Simulation summary

K2RuCl4Br2 (I4/mmm), (101) surface, 11.4 Å film by vdW-DF-C09 => density of states within about 0.2 eV of the Fermi energy 0.680 states/eV per atom, spin polarization ratio near the Fermi energy -99.90 %, largest local magnetic moment (spin contribution) 1.348 Bohr magnetons
WCr2 (001) (I4/mmm), d_slab = 4.4 Å by r2SCAN => density of states within about 0.2 eV of the Fermi energy 0.970 states/eV per atom, spin polarization ratio near the Fermi energy -41.76 %, largest local magnetic moment (spin contribution) 3.317 Bohr magnetons
Nb3Ir (Pm-3n) by AM05 => density of states within about 0.4 eV of the Fermi energy 0.767 states/eV per atom
Ca3BPO3 (P63/mmc), Se substituting for P (SeP), 1/6 substitution by r2SCAN => lattice parameter a 5.059 angstrom, cell length c 11.89 angstrom, mean dopant–neighbour distance over the 8 closest atoms 3.190 angstrom, lattice volume change on a per-atom basis 0.468 %
NbRhCuIn (F-43m) by vdW-DF3-opt2 (remark: doubtful: the gap is so narrow that the bands may be crossed or inverted) => computed band gap Eg 0.0 eV
ScNbPd14 (P4/mmm), Li substituting for Pd (LiPd) (site 2 of 5), 1/28 substitution by r2SCAN => lattice parameter a 5.587 angstrom, cell length c 7.766 angstrom, mean dopant–neighbour distance over the 12 closest atoms 2.773 angstrom, lattice volume change on a per-atom basis -0.422 %
WNiSi (Pnma), (001) surface, 6.9 Å film by BEEF-vdW => computed band gap Eg 0.0 eV
Cu2ZnGeTe4 (I-42m) by HSE06 (remark: doubtful) => computed widest gap in the density of states around EF 0.405 eV
Ta6GaSb (Pm-3), neutral vacancy on the Ga sublattice (VGa), vs. pure elements, 32 atoms/cell by r2SCAN => energy of formation 4.7 eV
Cs2RuCl6 (110) (Fm-3m), d_slab = 3.6 Å by PBEsol => net spin moment 0.2 μB per atom
Ag5Cu (Cm) by r2SCAN => lattice parameter a 10.55 angstrom, b lattice parameter 2.897 angstrom, cell length c 6.719 angstrom, theoretical density 10.16 g/cm³, mean distance to the closest neighbouring atom 2.757 angstrom, conventional unit-cell parameter β 106.5 °
Ag2In2SeTe3 (C2) by PBEsol => G_VRH 14.30 GPa, Young's modulus E in the Hill approximation 38.91 GPa, ν (Hill average) 0.360